Formula, Space group, System, Theory, N(E) within ~0.4 eV of EF [states/eV per atom], Total energy per atom referenced to zero strain [meV atom⁻¹], Mean in-plane stress (negative in compression) [GPa]
Sn3Zn6In2Sr4Ge5, No. 42, under biaxial strain of +0.75% in the (001) plane, HSE, 0.166, 0.966, 0.847